Simulation summary

Formula & Symmetry & System & Method & Remark & Seebeck coefficient (1e+18 cm⁻³ doping, 600 K) [μV/K] & Seebeck coefficient (1e+19 cm⁻³ doping, 600 K) [μV/K] & Seebeck coefficient (1e+20 cm⁻³ doping, 600 K) [μV/K] & Seebeck coefficient (1e+21 cm⁻³ doping, 600 K) [μV/K] \\
\hline
HgCdTe2 & P3m1 & holes & r2SCAN + SOC & The undoped crystal's own electrons and holes change the coefficient by 10 μV/K or more up to 10¹⁹ per cm³ at 300 K, up to 10¹⁹ at 600 K and up to 10²⁰ at 900 K, and the second set's often at heavier doping and lower temperature too. Those values, of which some even have their sign reversed, hang on the gap, and on giving electrons and holes the same relaxation time. r2SCAN usually makes a gap too narrow. HSE06 gives these bands a gap of 0.34 eV & -71 & 127 & 167 & 51 \\